a single Co adatom on Cu(100) with Ge in a quarter of its top layer / r2SCAN+rVV10 (remark: this method missed its lab check on metal adatoms; the added element's arrangement is assumed; one such structure, met by chance) / adsorption energy from the free atom, once it has entered or rearranged the surface -3.825 eV